K$_2$IrO$_4$ (0 0 1) (C2/m, no. 12), 5.8 Å film by DFT-HSE06 -> valence band maximum below the vacuum level 4.07 eV